First-principles data

Formula	Case	Functional	Remark	Result
clean NiSi(010) (Pnma setting, b the shortest axis)	surface Ni atom (bonded to 4 Si, and to Cl of the adsorbate; 0.2 Å above the adsorbate-free surface's top heavy atom) beside reacted SiMeCl3 (split into CH3Cl2Si (on Ni and Si) and Cl (on Si)), coverage 0.89 per nm²	PBEsol ΔSCF on r²SCAN+rVV10 geometries	its lab check passed, but had no case like this; the thin slab distorts; the surface is metastable, as it has a lower form; its calibration, in a metal, may not carry over; other products may be lower	Ni 2p3/2 XPS peak position on a Fermi-referenced binding-energy scale calibrated with one measured line 852.81 eV
pristine NiAl (110) facet	surface Ni atom (bonded to 6 Al and 3 Ni, and to 2 C of the adsorbate; level with the adsorbate-free surface's top heavy atom) beside intact adsorbed thiophene, coverage 1.08 per nm²	r²SCAN ΔSCF on r²SCAN+rVV10 geometries	its lab check passed, but had no case like this	Ni 2p3/2 XPS peak position on a Fermi-referenced binding-energy scale calibrated with one measured line 853.05 eV; ΔEB(Ni 2p3/2) relative to the substrate line 0.18 eV; Ni 2p3/2 initial-state shift vs. the substrate line 0.12 eV; final-state (screening) contribution to the Ni 2p3/2 binding energy shift from the substrate line 0.06 eV